Computed values

Within r2SCAN on HSE06 geometries, a defect pair of a H interstitial defect and a H interstitial defect in c-BN (charge +1, spin 1/2, about C3v symmetry, nucleus: N with 4 B at 1.51 to 1.58 Å, 2.01 Å from the atom with the most spin, mean of 3 alike) (remark: this charge is never the stable one) is found to have a quadrupole coupling eQVzz/h of ¹⁴N of 0.76 MHz and a net spin on the atom (in its Voronoi cell) of 0.034 electrons.

A defect pair of Hf at the Al position and Li at the Al position in AlN (charge 0, spin 1/2, about C1 symmetry, nucleus: N with 4 Al at 1.88 to 1.90 Å, 2.91 Å from the atom with the most spin) was studied in r2SCAN on HSE06 geometries (remark: the sign means little, as η is near 1), where its quadrupole coupling eQVzz/h of ¹⁴N equals 0.13 MHz.

Within r2SCAN on HSE06 geometries, Fe on Ga's site next to O on N's site in wurtzite GaN (space group P63mc) (charge +1, spin 5/2, about Cs symmetry, nucleus: N with 1 Fe at 1.94 Å and 3 Ga at 1.95 to 1.96 Å, 1.94 Å from the atom with the most spin, mean of 2 alike) is found to have a quadrupole coupling eQVzz/h of ¹⁴N of -0.65 MHz and a net spin on the atom (in its Voronoi cell) of 0.209 electrons.

Within r2SCAN on HSE06 geometries, an Ir interstitial defect in beta-Si₃N₄ (charge +2, spin 1/2, about Ci symmetry, nucleus: N with 3 Si at 1.78 to 1.81 Å and 1 Ir at 2.26 Å, 2.26 Å from the atom with the most spin, mean of 2 alike) is found to have a quadrupole coupling eQVzz/h of ¹⁴N of 0.88 MHz and a net spin on the atom (in its Voronoi cell) of 0.001 electrons.